DFT results

## Sn7Ru2La3 [P2/m], Pb_Sn center (site 3 of 4), 1 out of 14
PET-MAD-S 1.6 (machine-learned potential) results
substitutional energy: 0.50 eV

## Ag2S3 [Fdd2], Cu_Ag center, 1 out of 12
HSE06 hybrid DFT results
remark: doubtful: it includes the strain energy of another functional's geometry
substitutional energy: -0.11 eV

## Nb4Ti4Si5Ge3 [Pm], Pb_Si center (site 3 of 5), 1 out of 10
DFT (PBEsol) results
substitutional energy: 2.35 eV

## cinnabar-type cadmium telluride, Pb_Cd center, 1 out of 12
DFT (PBEsol) results
substitutional energy: 0.29 eV